compound & space group & method & effective mass of holes in the b direction [m_e] & hole mass along the a-axis [m_e] & hole effective mass m_h* normal to the (001) plane [m_e] \\
\hline
Na3TlPu2Se6 & C2/m & r²SCAN+rVV10 & 2.0 & 2.4 & 34 \\